With r²SCAN on HSE06 geometries, we obtain for Al on Si's site next to interstitial Fe in diamond cubic Si [Fd-3m] (charge 0, spin 3/2, about Cs symmetry, nucleus: Si with 3 Si at 2.35 to 2.36 Å, 1 Al at 2.49 Å and 1 Fe at 2.68 Å, 2.68 Å from the atom with the most spin) (remark: the isotropic part lacks core polarization) an A_iso(²⁹Si) of -13.3 MHz and a ²⁹Si anisotropic hyperfine parameter b (with A∥ = a + 2b) of -2.52 MHz.